At the LDA on r2SCAN+rVV10 geometries level, Sc substituting for Zr at the 180° domain wall on (010) in ferroelectric orthorhombic (Pca2_1) ZrO2 (defect at (0, 0, 0) of the nonpolar prototype cell, charge state -1, one per 54 Å² of a wall that preserves the tetragonal pattern and polar-layer registry and moves with each O staying in its cation tetrahedron) (remark: not checked against measurements; the wall slides freely from some places; uncorrected for its images' field, which can attract the wall) shows a largest overall uphill energy for the domain wall to get past the defect, easier of the two directions of 0.371 eV and a highest overall energy barrier for domain-wall motion past the defect in the harder direction of 0.376 eV. According to r2SCAN+rVV10, Sc in place of Ga paired with a vacancy of N at the 180° domain wall on (21-30) in wurtzite GaN (an IDB* with a kink every 2½ cells, whose step moves those kinks, charge +1, defect at (0.333, 0.667, 0) and (-0.333, 0.333, 0) of the non-polar parent's cell, one defect per 87 Å² of wall) (remark: not checked against measurements; uncorrected for its images' field, which can attract the wall) has a largest overall uphill energy for the domain wall to get past the defect, easier of the two directions of 1.624 eV and a highest overall energy barrier for domain-wall motion past the defect in the harder direction of 1.626 eV.